Compound, Space group, Case, experiment, Method, Incompressibility [GPa]
cubic barium zirconate, -, -, -, SevenNet-l3i5 (machine-learned potential), 149
CrCo3S4, P-43m, -, -, PET-OMat-S (machine-learned potential), 54
cubic Laves phase NbCo2, -, -, -, PBEsol, 261
PtPdAgGa, P4mm, -, -, PBEsol, 174
Kr (krypton), No. 194, -, "Kr (fcc, Fm-3m): bulk modulus = 3.4 GPa (0 K)", HSE06+D3, 2
Nb2MoNi, Fm-3m, on the lattice of Nb2MoRu, -, SOGGA11, 169
Fe12NiPd3, No. 221, -, -, EAM (force field), 177
SnO2 (tin dioxide), No. 12, -, SnO2 (P42/mnm): bulk modulus = 205 GPa, r²SCAN, 140
CdZn3Se4, No. 121, -, -, PBEsol, 62
La3Pd4Cu4, No. 71, -, -, r²SCAN, 92
fcc copper, -, -, "bulk modulus = 140 GPa (293 K, soft)", r²SCAN, 163
C4Cl4S3, P-1, -, -, PET-MAD-S 1.6+D3(BJ) (machine-learned potential), 9
Zn6SSeTe4, No. 8, -, -, r²SCAN, 32
Zn4O3Se, No. 121, -, -, MACE-MPA-0 (machine-learned potential), 103
Cs2CaZn2S4, No. 12, constrained to the Cs2CaCd2S4 lattice, -, r²SCAN, 19
Ni8Mg, I4/mmm, -, -, r²SCAN, 178
HfBi, No. 198, -, -, HSE12, 107
Pb4GeSe4Te, No. 160, -, -, PET-OMAD-S (machine-learned potential), 46
Y2Bi4O9, C2/m, -, -, MACE-MPA-0 (machine-learned potential), 85
CoMoIrRh, Pmmm, -, -, r²SCAN, 310
CuAl8, I4/mmm, -, -, PBEsol, 91
Nb3Ti2Mo2, R-3m, -, -, PET-OMAD-S (machine-learned potential), 153
Ta4MnRu, No. 59, -, -, PET-OMat-S (machine-learned potential), 226
CaPdPtGe2, I-4m2, -, -, MACE-MPA-0 (machine-learned potential), 86